ordered Ba₀.₅Sr₀.₅Cl₂ (space group #174) was studied in r2SCAN+rVV10, where its density ρ equals 3.79 g cm⁻³, its E_compound − E_competing phases equals 4 meV atom⁻¹ and its atomisation energy per atom equals 4.55 eV/atom.
ZrNbGa (space group #129) was studied in r2SCAN meta-GGA, where its density ρ equals 7.43 g cm⁻³, its E_compound − E_competing phases equals 7 meV atom⁻¹, its atomisation energy per atom equals 5.49 eV/atom and its density of states at the Fermi level equals 0.80 per eV per atom.
Within r2SCAN meta-GGA, D019 WIr₃ is found to have a density ρ of 21.86 g cm⁻³, an atomisation energy per atom of 7.70 eV/atom and a density of states at the Fermi level of 0.50 per eV per atom.
Within r2SCAN meta-GGA, L12 Ni₃Pt is found to have a density ρ of 12.96 g cm⁻³, an E_compound − E_competing phases of -10 meV atom⁻¹, an atomisation energy per atom of 5.00 eV/atom and a density of states at the Fermi level of 1.29 per eV per atom.
Within DFT (PBE), LiCoAsO4 (space group Pc) is found to have a density ρ of 3.68 g cm⁻³, an E_compound − E_competing phases of 99 meV atom⁻¹ and an atomisation energy per atom of 4.47 eV/atom.
Within r2SCAN+rVV10, CuHgPS4 (space group Pna21) is found to have a density ρ of 4.82 g cm⁻³, an E_compound − E_competing phases of 35 meV atom⁻¹ and an atomisation energy per atom of 3.24 eV/atom.
Within r2SCAN+rVV10, Rb₂HgTeO₄ (space group #123) is found to have a density ρ of 6.09 g cm⁻³, an E_compound − E_competing phases of 76 meV atom⁻¹ and an atomisation energy per atom of 3.34 eV/atom.
Within r2SCAN meta-GGA, tialite (Al₂TiO₅) is found to have a density ρ of 3.72 g cm⁻³, an E_compound − E_competing phases of 22 meV atom⁻¹ and an atomisation energy per atom of 6.55 eV/atom. In the lab, it shows a density of 3.68 g/cm³ (theoretical full density).
KNiPS₄ (space group #136) was studied in r2SCAN+rVV10, where its density ρ equals 2.38 g cm⁻³, its E_compound − E_competing phases equals 19 meV atom⁻¹ and its atomisation energy per atom equals 3.81 eV/atom.
GdUO4 (space group I41/amd) was studied in DFT (PBE), where its density ρ equals 9.71 g cm⁻³, its E_compound − E_competing phases equals 29 meV atom⁻¹, its atomisation energy per atom equals 7.13 eV/atom and its density of states at the Fermi level equals 1.05 per eV per atom.
Rb₂HfO₃ (space group #63) was studied in r2SCAN+rVV10, where its density ρ equals 5.81 g cm⁻³, its E_compound − E_competing phases equals -46 meV atom⁻¹ and its atomisation energy per atom equals 5.56 eV/atom.
Rh₂VSn (space group #225) was studied in r2SCAN meta-GGA, where its density ρ equals 10.11 g cm⁻³, its E_compound − E_competing phases equals 48 meV atom⁻¹, its atomisation energy per atom equals 5.14 eV/atom and its density of states at the Fermi level equals 0.40 per eV per atom.
Within r2SCAN+U, Li₄FeO₅ (space group #2) is found to have a density ρ of 3.27 g cm⁻³ and an E_compound − E_competing phases of 69 meV atom⁻¹.
Li₂Ca₂Ta₃O₁₀ (space group #139) was studied in r2SCAN meta-GGA, where its density ρ equals 6.48 g cm⁻³, its E_compound − E_competing phases equals 53 meV atom⁻¹, its atomisation energy per atom equals 6.54 eV/atom and its density of states at the Fermi level equals 0.15 per eV per atom.
Within r2SCAN+U, Ba₂AlUO₆ (space group #225) is found to have a density ρ of 7.56 g cm⁻³.
Within r2SCAN meta-GGA, LiLaTiO₄ (space group #82) is found to have a density ρ of 4.60 g cm⁻³, an E_compound − E_competing phases of 116 meV atom⁻¹ and an atomisation energy per atom of 6.30 eV/atom.
Within r2SCAN meta-GGA, Co₄SiP₃ (space group #6) is found to have a density ρ of 6.57 g cm⁻³, an E_compound − E_competing phases of -17 meV atom⁻¹, an atomisation energy per atom of 4.73 eV/atom and a density of states at the Fermi level of 0.31 per eV per atom.
YIrSbO (space group #129) was studied in r2SCAN meta-GGA, where its density ρ equals 9.47 g cm⁻³, its E_compound − E_competing phases equals 154 meV atom⁻¹, its atomisation energy per atom equals 5.99 eV/atom and its density of states at the Fermi level equals 0.31 per eV per atom.
Within r2SCAN+rVV10, NaGdCl₄ (space group #2) is found to have a density ρ of 3.59 g cm⁻³, an E_compound − E_competing phases of 8 meV atom⁻¹ and an atomisation energy per atom of 4.28 eV/atom.
Within DFT (PBE), Sc₂Al₃C₃N (space group #194) is found to have a density ρ of 3.47 g cm⁻³, an atomisation energy per atom of 5.87 eV/atom and a density of states at the Fermi level of 0.02 per eV per atom.
Rb2AgFeCl6 (space group I4/m) was studied in r2SCAN+rVV10, where its density ρ equals 3.57 g cm⁻³, its E_compound − E_competing phases equals -27 meV atom⁻¹ and its atomisation energy per atom equals 3.35 eV/atom.
Within r2SCAN meta-GGA, ordered CoAs₀.₇₅P₂.₂₅ (space group #146) is found to have a density ρ of 5.13 g cm⁻³, an E_compound − E_competing phases of 22 meV atom⁻¹, an atomisation energy per atom of 4.06 eV/atom and a density of states at the Fermi level of 0.01 per eV per atom.
Within r2SCAN+D4, NbO₂F (space group #28) is found to have a density ρ of 3.99 g cm⁻³. In the lab, NbO2F (Pm-3m) shows a density of 4 g/cm³.
Within r2SCAN meta-GGA, Sr₂HgGe (space group #225) is found to have a density ρ of 6.27 g cm⁻³, an E_compound − E_competing phases of 3 meV atom⁻¹ and an atomisation energy per atom of 2.63 eV/atom.
Within r2SCAN+rVV10, CsGeIBr₂ (space group #123) is found to have a density ρ of 4.59 g cm⁻³, an E_compound − E_competing phases of 20 meV atom⁻¹ and an atomisation energy per atom of 2.97 eV/atom.
SrYAuTe₃ (space group #63) was studied in r2SCAN+rVV10, where its density ρ equals 6.95 g cm⁻³, its E_compound − E_competing phases equals 12 meV atom⁻¹ and its atomisation energy per atom equals 4.32 eV/atom.
Within r2SCAN meta-GGA, NaOs2O6 (space group P21/m) is found to have a density ρ of 7.56 g cm⁻³, an E_compound − E_competing phases of 27 meV atom⁻¹, an atomisation energy per atom of 5.07 eV/atom and a density of states at the Fermi level of 0.52 per eV per atom.
ordered Mg₀.₅Cd₀.₅Ni₂ (space group #216) was studied in DFT (PBEsol), where its density ρ equals 8.01 g cm⁻³ and its density of states at the Fermi level equals 0.99 per eV per atom.
RuNbO4 (space group I41md) was studied in r2SCAN meta-GGA, where its density ρ equals 6.39 g cm⁻³, its E_compound − E_competing phases equals 18 meV atom⁻¹, its atomisation energy per atom equals 6.13 eV/atom and its density of states at the Fermi level equals 0.11 per eV per atom.
NaZn₄As₃ (space group #166) was studied in DFT (PBE), where its density ρ equals 5.04 g cm⁻³, its E_compound − E_competing phases equals -14 meV atom⁻¹, its atomisation energy per atom equals 2.07 eV/atom and its density of states at the Fermi level equals 0.02 per eV per atom.
LuBiO2I2 (space group P4mm) was studied in r2SCAN+rVV10, where its density ρ equals 7.82 g cm⁻³, its E_compound − E_competing phases equals 62 meV atom⁻¹ and its atomisation energy per atom equals 4.60 eV/atom.
Within r2SCAN+rVV10, NbI3 (space group C2/m) is found to have a density ρ of 5.40 g cm⁻³, an E_compound − E_competing phases of 40 meV atom⁻¹ and an atomisation energy per atom of 3.37 eV/atom.